{"compound": "Hf₂TaMo₃", "space_group": "Cmm2", "method": "PBEsol", "longitudinal sound speed in the polycrystalline material [km/s]": 4.488, "polycrystalline shear wave velocity [km/s]": 2.180, "Debye temperature derived from elastic moduli [K]": 281.6}